| Crystal | Space group | Case | Theory | Remark | Result |
|---|---|---|---|---|---|
| orthorhombic dilithium cuprate (Li₂CuO₂) | No. 71 | (010)-oriented surface, 3.7 Å film | DFT-PBEsol | - | density of states within about 0.2 eV of the Fermi level 0.694 states/eV per atom |
| W2Mo | - | (001) film, about 14 Å thick | DFT-PBE | - | density of states within about 0.2 eV of the Fermi level 0.797 states/eV per atom |
| hexagonal dinickel germanide (Ni₂Ge) | No. 194 | (112̄0)-oriented surface, 6.0 Å film | DFT-PBEsol | - | density of states within about 0.2 eV of the Fermi level 0.710 states/eV per atom |
| elemental ruthenium (Ru) | - | (0001)-oriented surface, 17.0 Å film | DFT-PBE | - | density of states within about 0.2 eV of the Fermi level 1.029 states/eV per atom |
| orthorhombic titanium monoaluminide (TiAl) | No. 47 | (110)-oriented surface, 9.5 Å film | DFT-PBEsol | - | density of states within about 0.2 eV of the Fermi level 1.147 states/eV per atom |
| tetragonal SnCuO₂ | No. 99 | nanosheet, 2 layers | DFT (LDA) | doubtful | density of states within about 0.2 eV of the Fermi level 0.414 states/eV per atom |
| B1 tin monocarbide | - | (001)-oriented surface, 7.1 Å film | DFT-PBE | doubtful | density of states within about 0.2 eV of the Fermi level 0.497 states/eV per atom |
| rutile-type iridium(IV) oxide | - | - | vdW-DF-cx | - | density of states within about 0.2 eV of the Fermi level 0.472 states/eV per atom |
| trigonal V₂Mn | No. 164 | (0001)-oriented surface, 5.2 Å film | DFT (LDA) | doubtful | density of states within about 0.2 eV of the Fermi level 1.305 states/eV per atom |
| orthorhombic ScTaFe | No. 69 | (110)-oriented surface, 6.8 Å film | DFT-PBE | doubtful | density of states within about 0.2 eV of the Fermi level 1.325 states/eV per atom |
| Ni3Ga4 | C2/m | (001) surface, 9.3 Å film | vdW-DF-C09 | - | density of states within about 0.2 eV of the Fermi level 0.528 states/eV per atom |
| CrB-type ZrNi | - | (010)-oriented surface, 10.0 Å film | DFT-PBE | - | density of states within about 0.2 eV of the Fermi level 0.926 states/eV per atom |
| cuprostibite (dicopper antimonide) | - | (001)-oriented surface, 12.3 Å film | r²SCAN+SOC | - | density of states within about 0.2 eV of the Fermi level 0.374 states/eV per atom |
| ε-Ag3Sn | Pmmn | - | DFT-PBEsol | - | density of states within about 0.2 eV of the Fermi level 0.273 states/eV per atom |
| Pt2Mo-type VNi2 | Immm | (001) surface, 11.4 Å film | DFT (LDA) | - | density of states within about 0.2 eV of the Fermi level 1.142 states/eV per atom |
| orthorhombic TaW₂ | No. 69 | (100)-oriented surface, 8.0 Å film | DFT-PBE | doubtful: the cells may differ in a second way, such as a distortion that only some of them made, so their differences needn't come from the stated change | density of states within about 0.2 eV of the Fermi level 0.981 states/eV per atom |
| TiCu | - | thin (001)-oriented layer, about 12 Å thick, with Zr for the outermost Ti | DFT-PBEsol | - | density of states within about 0.2 eV of the Fermi level 0.951 states/eV per atom; largest spin moment on one atom 0.000 μB |
| rock-salt ZrC | Fm-3m | (001) surface, 9.4 Å film | DFT (LDA) | - | density of states within about 0.2 eV of the Fermi level 0.164 states/eV per atom |
| GaSe | P63/mmc | (11-20) surface, 13.4 Å film | PW91 | - | density of states within about 0.2 eV of the Fermi level 0.212 states/eV per atom |
| monoclinic YCI | No. 12 | - | DFT (LDA) | - | density of states within about 0.2 eV of the Fermi level 0.260 states/eV per atom |
| VS2 | P-3m1 | sheet, 1 layer | PBE+D3(BJ) | - | density of states within about 0.2 eV of the Fermi level 0.782 states/eV per atom |
| CoAl2 | P-3m1 | (11-20) surface, 6.9 Å film | DFT-PBEsol | - | density of states within about 0.2 eV of the Fermi level 0.814 states/eV per atom; spin polarisation near the Fermi level -34.65 %; largest spin moment on one atom 1.123 μB |
| B1 indium mononitride | - | (110)-oriented surface, 10.0 Å film | DFT (LDA) | - | density of states within about 0.2 eV of the Fermi level 0.161 states/eV per atom |
| AgAl | P-6m2 | (11-20) surface, 6.0 Å film | PBE+D3(BJ) | doubtful | density of states within about 0.2 eV of the Fermi level 0.311 states/eV per atom |
| FeB | - | (001) film, about 8 Å thick, with Ni for the outermost Fe | DFT-r2SCAN | - | density of states within about 0.2 eV of the Fermi level 0.390 states/eV per atom; spin polarisation near the Fermi level -41.10 %; largest spin moment on one atom 2.152 μB |
| monoclinic Cr₃Fe₄ | No. 12 | (100)-oriented surface, 12.4 Å film | DFT-PBEsol | doubtful | density of states within about 0.2 eV of the Fermi level 1.068 states/eV per atom; spin polarisation near the Fermi level 23.54 %; largest spin moment on one atom 2.793 μB |
| beta-Sn | I41/amd | (100) surface, 11.9 Å film | DFT-PBE | - | density of states within about 0.2 eV of the Fermi level 0.513 states/eV per atom |
| orthorhombic nickel monogermanide | No. 62 | (100)-oriented surface, 8.0 Å film | PW91 | - | density of states within about 0.2 eV of the Fermi level 0.571 states/eV per atom |
| TiSi2 | - | (100) film, about 7 Å thick, with Ta for the outermost Ti | DFT-PBE | - | density of states within about 0.2 eV of the Fermi level 0.616 states/eV per atom |
| orthorhombic HfWO₄ | No. 65 | (010)-oriented surface, 10.5 Å film | DFT-r2SCAN | - | density of states within about 0.2 eV of the Fermi level 0.622 states/eV per atom |
| cubic NbFeCoSi | No. 216 | - | DFT (LDA) | - | density of states within about 0.2 eV of the Fermi level 0.399 states/eV per atom; mean Fermi velocity 2.407 10⁵ m/s; spin polarisation near the Fermi level 64.13 %; largest spin moment on one atom 1.019 μB |
| SrLa | - | thin (112̄0)-oriented layer, about 12 Å thick, with Na for the outermost Sr | DFT-PBEsol | - | density of states within about 0.2 eV of the Fermi level 1.561 states/eV per atom |